DFT results

Calculations on an In atom (bonded to 4 O and 1 H; to 5 O without the defect; 2.17 Å from the defect) at an O vacancy holding two H (charge 0; as two H on metals; the missing O was bonded to 2 In, 1 Ga and 1 Zn; nearest metals Ga at 1.8 Å, In at 2.2 Å, In at 2.3 Å, Zn at 2.3 Å and In at 3.6 Å) in a-InGaZnO4 obtained at a quenching rate of 270 K ps⁻¹ with r2SCAN (remark: such values missed their lab check, which had only other elements; a learned potential made the glass) yield a quadrupole coupling C_Q of ¹¹⁵In of -81 MHz and a field-gradient asymmetry η of 0.68.